Computed values

With a mean-field microkinetic model on rev-vdW-DF2 (worse than guessing on published processes), we obtain for thermal ALD of Pt on Pt(111) from Pt(MeCp)(CH3)3, then O2, then NH3 (doses: 10 Pa for 2 s then 100 Pa for 10 s then 100 Pa for 10 s, with 5 s purges) (remark: this model missed its lab check; the model has no sink for the precursor's carbon, so any that stays limits growth; no growth of Pt, with solid C favoured; that may be false, as this functional puts deposition too far uphill) a net Pt growth per cycle at 100 °C of 0.00 atoms/nm².